Simulation summary

When ZrTiW4Mo6 (space group C2/m, #12) (on the lattice of ZrTiV4Mo6) is calculated with optPBE-vdW, the D(E) averaged from about 0.4 eV below to about 0.4 eV above E_F is 0.613 states/eV per atom.
When ZrTiPd (space group Cmcm) is calculated with optB88-vdW, the D(E) averaged from about 0.4 eV below to about 0.4 eV above E_F is 0.803 states/eV per atom, the highest Γ-point phonon frequency of the simulation cell is 263.7 cm^-1 and the energy relative to the composition-weighted average of Zr2Pd and Ti2Pd in their I4/mmm forms is 37.13 meV/atom.
We ran hybrid DFT (HSE06) on La2Zn2AlGa (space group Cm, #8) and found that its D(E) averaged from about 0.4 eV below to about 0.4 eV above E_F is 0.425 states/eV per atom, its Voigt–Reuss–Hill shear modulus is 43.97 GPa, its Young's modulus E in the Hill approximation is 104.9 GPa, its highest Γ-point phonon frequency of the simulation cell is 265.6 cm^-1, its ν_VRH is 0.193 and its longitudinal wave speed c_L in a polycrystal is 4.362 km/s.
When titanium ditelluride (space group Pbcn, #60) is calculated with N12, the D(E) averaged from about 0.4 eV below to about 0.4 eV above E_F is 0.627 states/eV per atom.